Calculated properties

Crystal  Space group  System  Functional  Remark  Result
YPt3As  I4mm  (100) surface, 10.0 Å film  DFT-r2SCAN  -  computed energy band gap 0.00 eV
HfSeH₂  R3̄m, rhombohedral  neutral Li in an interstitial position, 32-atom supercell, referenced to the pure elements  rVV10  -  E_form -1.15 eV
D019 Ir₃Mo  -  substitutional La on the Mo site, site fraction 1/6  rMS-RPBEl  -  electronic density of states near the Fermi level (within about 0.4 eV) 0.561 states/eV per atom
GaNiLa₂Si₂  Imm2, orthorhombic  (100) face, 8.3-Å-thick slab  vdW-DF3-opt1  doubtful: it includes the strain energy of another functional's geometry  specific surface energy 1.43 J/m2
AlSc₂YC  P4/mmm, tetragonal  neutral Al self-interstitial, 30-site supercell  r2SCAN+SOC  -  electronic density of states near the Fermi level (within about 0.4 eV) 0.342 states/eV per atom
InGeS3  -  sheet  r2SCAN+D3(BJ)-ATM  -  computed largest E_g near the Fermi energy 1.208 eV; computed energy separation between the highest filled and lowest empty states 1.208 eV
SrHN  I4mm  (110) surface, 13.2 Å film  DFT-HSE06  -  ionisation energy 2.87 eV
Sn₂Cu  Pnma, orthorhombic  (001) face, 11.7-Å-thick slab  HISS+SOC  -  E_vac − E_F 4.70 eV
Sn₃PdBa  I4mm, tetragonal  (100) face, 9.8-Å-thick slab  DFT-HSE06  doubtful: it includes the strain energy of another functional's geometry  specific surface energy 0.63 J/m2
ZnCd₂S₂Te  Cm, monoclinic  (010) face, 8.3-Å-thick slab  DFT-PBEsol  -  computed E_g (direct) 1.730 eV
RbTe  P6̄2m, hexagonal  -  SevenNet-0+D3(BJ) (machine-learned potential)  doubtful: it relaxed to a cell whose proportions differ from the given one's by over 8%  volume per atom 44.3 A^3/atom
Cu₃Ag₇  P4/mmm, tetragonal  (101) face, 8.4-Å-thick slab  PET-MAD-S 1.6 (machine-learned potential)  -  specific surface energy 1.24 J/m2
Mo₂Ti₃Si₃  Amm2, orthorhombic  -  DFT-PBEsol  -  electronic density of states near the Fermi level (within about 0.4 eV) 0.759 states/eV per atom
NbW2Mo5  I4/mmm  neutral W-on-Nb antisite, 32-atom cell, from the pure elements  PET-OMAD-S (machine-learned potential)  -  E_form 0.32 eV
ZnMgLi₂N₂  R3m, rhombohedral  neutral vacancy on the Li sublattice (site 1 of 2), 24-atom supercell, referenced to the pure elements  SevenNet-l3i5 (machine-learned potential)  -  E_form 1.82 eV
In₂Zn₂PNO₂  Pm, monoclinic  -  PBEsol+D3  doubtful: it includes the strain energy of another functional's geometry  ΔH_f -0.69 eV/atom
MoSi2-type PdTi₂  I4/mmm, tetragonal  substitutional Fe on the Pd site, site fraction 1/9  MACE-MPA-0 (machine-learned potential)  -  substitution energy E_sub 1.07 eV
PdAg₂O₂  C2/m, monoclinic  (110) face, 11.3-Å-thick slab  DFT (LDA)  -  electron affinity (EA) 5.60 eV
Mn2FePdNi2  P4mm  (110) surface, 3.9 Å film  DFT-r2SCAN  doubtful  spin polarization around the Fermi energy -41.65 %
Ni₂Cu₄Pd  P1̄, triclinic  -  DFT-r2SCAN  -  computed energy band gap 0.00 eV
V2MnPd8  C2/m  (001) surface, 11.7 Å film  DFT-HSE06  -  magnetization M 0.87 μB per atom
AgRhBa₂N  P4/mmm, tetragonal  -  LAK  -  volume per atom 26.9 A^3/atom
Hg₄Au₃AgS₄  P1̄, triclinic  -  DFT-PBEsol  -  bulk modulus 33 GPa
TaRuRh2  P4/mmm  neutral H interstitial, 32-atom cell, from the pure elements  DFT-HSE06  doubtful: it includes the strain energy of another functional's geometry  E_form -0.47 eV